r²SCAN predicts that Ca5Ni2Sb (space group I4/mcm, #140) has a volume of 27.0 Å3/atom.